Calculated properties

compound	system	theory	remark	r_min(Na–O), charge state q = +1 [Å]	Δr(Na) from the lattice site, q = +1 [Å]
hafnon (HfSiO4)	sodium incorporated on the silicon sublattice	DFT-r2SCAN	this charge state isn't settled	2.00	1.61